First-principles data

Calculations on Hf3P2 (Pnma, no. 62) (r²SCAN geometry, b < c < a setting) with LAK + Boltzmann transport with a constant mean free path (remark: the same calculation in r2SCAN missed its lab check) yield a 295 K ordinary Hall coeff. (low field, B along a, − for electrons, + for holes) of -7.48 ×10⁻¹⁰ m³/C, a low-field Hall coefficient R_0 for H ∥ b at T = 295 K of -23.0 ×10⁻¹⁰ m³/C, an ordinary Hall coefficient R_0 in the low-field limit (T = 295 K, H ∥ c, negative for electrons) of -5.95 ×10⁻¹⁰ m³/C and a directional mean of the ordinary Hall coefficient for ω_cτ ≪ 1 at 295 K (R_H < 0 for electrons) of -12.2 ×10⁻¹⁰ m³/C.